Computed values

With r²SCAN with semicore states, we obtain for a Zn atom (bonded to 4 O at 1.97 to 2.07 Å) in amorphous InGaZnO4 (cooled at 3 K/ps) (defect-free, quenched sample 8) (remark: such values missed their lab check; a learned potential made the glass) a quadrupole coupling C_Q of ⁶⁷Zn of 26.9 MHz.